Simulation summary

A surface Hf atom (bonded to 6 O, and to Cl of the adsorbate; 1.0 Å below the adsorbate-free surface's top heavy atom) beside reacted Si2Cl6 (split into Cl4Si2 (on O) and 2 × Cl (on Hf)) on bare monoclinic HfO2(001) (coverage 0.95 per nm²) was studied in PBEsol ΔSCF on r²SCAN+rVV10 geometries (remark: its lab check passed, but had no case like this; the surface is metastable, as it has a lower form; other products may be lower; less sure for a transition metal in a compound), where its Hf 4f7/2 BE shift from the substrate signal equals 0.14 eV.